1. Si: the Si(001) surface with 1 C and 2 H added, and 2 Si removed, structure 2ed4ce: PBEsol E − E_initial 0.18 eV
2. HfO2: monoclinic HfO2 with 1 C and 1 F added, and 3 O removed, in charge state −1, structure b04db1: PBEsol E − E_initial -0.67 eV